DFT results

Ni3Si [Pm-3m], N hopping between interstitial positions, at 1 bar N2, assuming a dilute solution and no compound formation; RPBE + harmonic transition-state theory on rescaled r2SCAN geometries and vibrations (remark: not checked against measurements; reaching this path from the most stable site may cost more); log₁₀ of the permeability Φ (atoms m⁻¹ s⁻¹) at 100 °C -26.3; log₁₀ of the permeability Φ (atoms m⁻¹ s⁻¹) at 400 °C -6.5; log₁₀ of the permeability Φ (atoms m⁻¹ s⁻¹) at 800 °C 2.7
Mo3Al [Pm-3n], F hopping between interstitial positions, HF and H2 partial pressures of 1 bar each, dilute-solution approximation, compound formation neglected; RPBE + harmonic transition-state theory on rescaled r2SCAN geometries and vibrations (remark: not checked against measurements); log₁₀ of the permeability Φ (atoms m⁻¹ s⁻¹) at 100 °C -43.6; log₁₀ of the permeability Φ (atoms m⁻¹ s⁻¹) at 400 °C -16.3; log₁₀ of the permeability Φ (atoms m⁻¹ s⁻¹) at 800 °C -3.6
TaC [Fm-3m], B hopping between interstitial positions, B2H6 and H2 partial pressures of 1 bar each, dilute-solution approximation, compound formation neglected; r2SCAN + harmonic transition-state theory (remark: not checked against measurements); log₁₀ of the permeability Φ (atoms m⁻¹ s⁻¹) at 100 °C -42.7; log₁₀ of the permeability Φ (atoms m⁻¹ s⁻¹) at 400 °C -11.4; log₁₀ of the permeability Φ (atoms m⁻¹ s⁻¹) at 800 °C 3.3
TiSi2 [Cmcm], O hopping between interstitial positions, along [001], the fastest diffusion direction, p(H2O) = p(H2) = 1 bar, assuming a dilute solution and no compound formation; r2SCAN + harmonic transition-state theory (remark: not checked against measurements; reaching this path from the most stable site may cost more); log₁₀ of the permeability Φ (atoms m⁻¹ s⁻¹) at 100 °C -11.3; log₁₀ of the permeability Φ (atoms m⁻¹ s⁻¹) at 400 °C 2.7; log₁₀ of the permeability Φ (atoms m⁻¹ s⁻¹) at 800 °C 9.3
Ni [Fm-3m], F hopping between interstitial positions, FM order, F2 atmosphere at 1 bar, ideal dilute solution model, compound phases excluded; RPBE + harmonic transition-state theory (remark: not checked against measurements); log₁₀ of the permeability Φ (atoms m⁻¹ s⁻¹) at 100 °C -10.7; log₁₀ of the permeability Φ (atoms m⁻¹ s⁻¹) at 400 °C 2.2; log₁₀ of the permeability Φ (atoms m⁻¹ s⁻¹) at 800 °C 8.3
Cu [Fm-3m], N hopping between interstitial positions, NH3 and H2 partial pressures of 1 bar each, dilute-solution approximation, compound formation neglected; PBEsol + harmonic transition-state theory on rescaled r2SCAN geometries and vibrations (remark: the same calculation in r2SCAN missed its lab check on diffusivities); log₁₀ of the permeability Φ (atoms m⁻¹ s⁻¹) at 100 °C -28.4; log₁₀ of the permeability Φ (atoms m⁻¹ s⁻¹) at 400 °C -4.7; log₁₀ of the permeability Φ (atoms m⁻¹ s⁻¹) at 800 °C 6.4
Ni2Si [Pnma], H migration by the interstitial mechanism, no tunneling, in the fastest direction, along [010], under 1 bar of H2, as if the solution stayed dilute and no compound formed; r2SCAN+rVV10 + harmonic transition-state theory on rescaled r2SCAN geometries and vibrations (remark: not checked against measurements; reaching this path from the most stable site may cost more); log₁₀ of the permeability Φ (atoms m⁻¹ s⁻¹) at 100 °C 0.2; log₁₀ of the permeability Φ (atoms m⁻¹ s⁻¹) at 400 °C 8.8; log₁₀ of the permeability Φ (atoms m⁻¹ s⁻¹) at 800 °C 12.8
RuAl [Pm-3m], Ar migration by the interstitial mechanism, under 1 bar of Ar, as if the solution stayed dilute and no compound formed; RPBE + harmonic transition-state theory on rescaled r2SCAN geometries and vibrations (remark: not checked against measurements; the small cell strains the interstitial, raising its energy; the small cell strains the saddle, raising its energy; the barrier differs much at the rougher settings that chose the path; rough, as the barrier is comparable to kT); log₁₀ of the permeability Φ (atoms m⁻¹ s⁻¹) at 100 °C -144.3; log₁₀ of the permeability Φ (atoms m⁻¹ s⁻¹) at 400 °C -73.0; log₁₀ of the permeability Φ (atoms m⁻¹ s⁻¹) at 800 °C -39.9
TiN [Fm-3m], O migration by the interstitial mechanism, under 1 bar each of H2O and H2, as if the solution stayed dilute and no compound formed; r2SCAN+rVV10 + harmonic transition-state theory on rescaled r2SCAN geometries and vibrations (remark: not checked against measurements); log₁₀ of the permeability Φ (atoms m⁻¹ s⁻¹) at 100 °C -54.5; log₁₀ of the permeability Φ (atoms m⁻¹ s⁻¹) at 400 °C -21.1; log₁₀ of the permeability Φ (atoms m⁻¹ s⁻¹) at 800 °C -5.4
Mo [Im-3m], H hopping between interstitial positions, tunneling neglected, 1 bar H2, assuming a dilute solution and no compound formation; r2SCAN + harmonic transition-state theory (remark: this method missed its lab check on activation energies); log₁₀ of the permeability Φ (atoms m⁻¹ s⁻¹) at 100 °C 8.1; log₁₀ of the permeability Φ (atoms m⁻¹ s⁻¹) at 400 °C 13.0; log₁₀ of the permeability Φ (atoms m⁻¹ s⁻¹) at 800 °C 15.3
Co [Fm-3m], C migration by the interstitial mechanism, ferromagnetic, under 1 bar each of CH4 and H2, as if the solution stayed dilute and no compound formed; RPBE + harmonic transition-state theory (remark: this method missed its lab check on diffusivities); log₁₀ of the permeability Φ (atoms m⁻¹ s⁻¹) at 100 °C -16.9; log₁₀ of the permeability Φ (atoms m⁻¹ s⁻¹) at 400 °C 3.4
W [Im-3m], F migration by the interstitial mechanism, under 1 bar of F2, as if the solution stayed dilute and no compound formed; RPBE + harmonic transition-state theory on rescaled r2SCAN geometries and vibrations (remark: not checked against measurements); log₁₀ of the permeability Φ (atoms m⁻¹ s⁻¹) at 100 °C -31.7; log₁₀ of the permeability Φ (atoms m⁻¹ s⁻¹) at 400 °C -9.6; log₁₀ of the permeability Φ (atoms m⁻¹ s⁻¹) at 800 °C 0.6
NiAl [Pm-3m], S migration by the interstitial mechanism, under 1 bar each of H2S and H2, as if the solution stayed dilute and no compound formed; r2SCAN + harmonic transition-state theory (remark: not checked against measurements; the small cell strains the saddle, raising its energy); log₁₀ of the permeability Φ (atoms m⁻¹ s⁻¹) at 100 °C -45.5; log₁₀ of the permeability Φ (atoms m⁻¹ s⁻¹) at 400 °C -16.4; log₁₀ of the permeability Φ (atoms m⁻¹ s⁻¹) at 800 °C -2.7
TiAl [P4/mmm], F hopping between interstitial positions, along [001], the fastest diffusion direction, p(HF) = p(H2) = 1 bar, assuming a dilute solution and no compound formation; r2SCAN + harmonic transition-state theory (remark: not checked against measurements; run without spin, though r2SCAN would give the crystal moments); log₁₀ of the permeability Φ (atoms m⁻¹ s⁻¹) at 100 °C -0.8; log₁₀ of the permeability Φ (atoms m⁻¹ s⁻¹) at 400 °C 7.7; log₁₀ of the permeability Φ (atoms m⁻¹ s⁻¹) at 800 °C 11.6
Ta2N [P-31m], O hopping between interstitial positions, fastest direction, in the (001) plane, at 1 bar O2, assuming a dilute solution and no compound formation; PBEsol + harmonic transition-state theory on rescaled r2SCAN geometries and vibrations (remark: not checked against measurements; beyond the dilute limit, so only a formal value); log₁₀ of the permeability Φ (atoms m⁻¹ s⁻¹) at 100 °C 21.8; log₁₀ of the permeability Φ (atoms m⁻¹ s⁻¹) at 400 °C 19.8; log₁₀ of the permeability Φ (atoms m⁻¹ s⁻¹) at 800 °C 18.9
Ti2AlC [P63/mmc], H hopping between interstitial positions, tunneling neglected, fastest direction, which lies in the (001) plane, at 1 bar H2, assuming a dilute solution and no compound formation; r2SCAN + harmonic transition-state theory (remark: not checked against measurements; beyond the dilute limit, so only a formal value); log₁₀ of the permeability Φ (atoms m⁻¹ s⁻¹) at 100 °C 17.4; log₁₀ of the permeability Φ (atoms m⁻¹ s⁻¹) at 400 °C 18.1
Ru2Al3 [I4/mmm], O hopping between interstitial positions, fast-diffusion direction, which lies in the (001) plane, H2O/H2 atmosphere at 1 bar per gas, dilute-limit model excluding compound formation; RPBE + harmonic transition-state theory on rescaled r2SCAN geometries and vibrations (remark: not checked against measurements); log₁₀ of the permeability Φ (atoms m⁻¹ s⁻¹) at 100 °C -4.5; log₁₀ of the permeability Φ (atoms m⁻¹ s⁻¹) at 400 °C 6.6; log₁₀ of the permeability Φ (atoms m⁻¹ s⁻¹) at 800 °C 11.9
Ir [Fm-3m], F migration by the interstitial mechanism, under 1 bar each of HF and H2, as if the solution stayed dilute and no compound formed; RPBE + harmonic transition-state theory on rescaled r2SCAN geometries and vibrations (remark: not checked against measurements); log₁₀ of the permeability Φ (atoms m⁻¹ s⁻¹) at 100 °C -95.6; log₁₀ of the permeability Φ (atoms m⁻¹ s⁻¹) at 400 °C -44.9; log₁₀ of the permeability Φ (atoms m⁻¹ s⁻¹) at 800 °C -21.4